First-principles data

Crystal	Space group	Case	Method	Remark	Result
Sr2ZnP2	Cmc21	at 300 K	r2SCAN+rVV10	-	lattice thermal conductivity along the a axis within a single 100 nm grain 1.6 W m⁻¹ K⁻¹; κL along b in a single 100 nm grain 0.55 W m⁻¹ K⁻¹; c-axis lattice thermal conductivity of a single 100 nm grain 1.2 W m⁻¹ K⁻¹
changchengite (IrBiS)	-	-	HSE06 + SOC	-	S (undoped, τ ∝ 1/DOS, 600 K) 506 μV K⁻¹; S (undoped, τ ∝ 1/DOS, 900 K) 415 μV K⁻¹
InBiSe3	R3m, rhombohedral	at 300 kelvin	r2SCAN+rVV10	-	median group velocity of heat-carrying phonons along the direction of highest thermal conductivity 1.2 km s⁻¹; median τ of heat-carrying phonons along the κ_max direction 6.2 ps
LiCdBO3 (lithium cadmium borate)	P-1, triclinic	at 300 kelvin	r2SCAN	-	frequency at which the normalised accumulated lattice thermal conductivity reaches 50% 50 1/cm; frequency at which the normalised accumulated lattice thermal conductivity reaches 90% 99 1/cm
M-type lutetium tantalate	-	at 300 kelvin	r2SCAN	-	phonon thermal conductivity 5.8 W m⁻¹ K⁻¹; isotopically pure lattice thermal conductivity 5.8 W m⁻¹ K⁻¹; phonon thermal conductivity κph in grains of size 100 nm 4.2 W m⁻¹ K⁻¹; phonon thermal diffusivity 2.2 mm²/s; volumetric specific heat at constant volume 2.66 MJ/(m³ K); Cv-weighted anharmonic phonon linewidth as % of frequency 2.3
SnCuY3S7	P63, hexagonal	-	r2SCAN	-	εs 15.4
PtCaO3	Cmcm, orthorhombic	-	r2SCAN	-	largest phonon frequency in the Brillouin zone 694 1/cm; highest zone-center longitudinal optical phonon frequency 694 1/cm; average phonon frequency ⟨ω⟩ 371 1/cm; Debye temp. (from avg. phonon frequency) 711 K; largest frequency gap in the phonon band structure 0 1/cm; zero-point energy (ZPE) 68.9 meV per atom
shirokshinite (Mg2NaKSi4O10F2)	-	at 300 kelvin	r2SCAN	-	phonon thermal conductivity 7.8 W m⁻¹ K⁻¹; isotopically pure lattice thermal conductivity 7.9 W m⁻¹ K⁻¹; phonon thermal conductivity κph in grains of size 100 nm 6.8 W m⁻¹ K⁻¹; phonon thermal diffusivity 3.4 mm²/s; volumetric specific heat at constant volume 2.31 MJ/(m³ K); Cv-weighted anharmonic phonon linewidth as % of frequency 1.7
Rb2Te5	C2/m, monoclinic	at 300 kelvin	r2SCAN+rVV10	-	lattice thermal conductivity along the a axis within a single 100 nm grain 0.72 W m⁻¹ K⁻¹; κL along b in a single 100 nm grain 0.53 W m⁻¹ K⁻¹; c-axis lattice thermal conductivity of a single 100 nm grain 0.76 W m⁻¹ K⁻¹
CrCa2AsO6	P21/m, monoclinic	-	r2SCAN+U and HSE06	-	max. polar LO freq. 784 1/cm
YAsS	Pnma, orthorhombic	conduction electrons	r2SCAN + SOC	The undoped crystal's own electrons and holes change the coefficient by 10 μV/K or more up to 10¹⁹ per cm³ at 300 K, up to 10²⁰ at 600 K and up to 10²⁰ at 900 K, and the second set's often at heavier doping and lower temperature too. Those values hang on the gap, and on giving electrons and holes the same relaxation time. r2SCAN usually makes a gap too narrow. HSE06 gives these bands a gap of 0.09 eV	S (900 K, doping 1e+18 cm⁻³) -71 μV K⁻¹; S (900 K, doping 1e+19 cm⁻³) -91 μV K⁻¹; S (900 K, doping 1e+20 cm⁻³) -162 μV K⁻¹; S (900 K, doping 1e+21 cm⁻³) -71 μV K⁻¹
Ga4Ca3O9	Cmm2, orthorhombic	holes	r2SCAN + SOC	The holes are so heavy that they may hop rather than move in bands, which the calculation assumes	S (600 K, doping 1e+18 cm⁻³) 732 μV K⁻¹; S (600 K, doping 1e+19 cm⁻³) 534 μV K⁻¹; S (600 K, doping 1e+20 cm⁻³) 336 μV K⁻¹; S (600 K, doping 1e+21 cm⁻³) 144 μV K⁻¹
Cs3SbS3	P213, cubic	-	r2SCAN+rVV10	-	per-axis rms displacement of Cs atoms from equilibrium at 298 K 0.187 angstrom; per-axis rms displacement of Sb atoms from equilibrium at 298 K 0.178 angstrom; per-axis rms displacement of S atoms from equilibrium at 298 K 0.182 angstrom
Ba4BiInO8	Cmmm	electrons	HSE06 + SOC	-	S (900 K, doping 1e+18 cm⁻³) -560 μV K⁻¹; S (900 K, doping 1e+19 cm⁻³) -363 μV K⁻¹; S (900 K, doping 1e+20 cm⁻³) -181 μV K⁻¹; S (900 K, doping 1e+21 cm⁻³) -67 μV K⁻¹
orthorhombic tin monosulfide	Pnma, orthorhombic	-	r2SCAN+rVV10	-	average frequency weighted by the Sn partial VDOS 93 1/cm; average frequency weighted by the S partial VDOS 202 1/cm
L12 IrMn3	Pm-3m, cubic	-	r2SCAN	-	average on-site harmonic force constant for manganese 140 N/m; average on-site harmonic force constant for iridium 166 N/m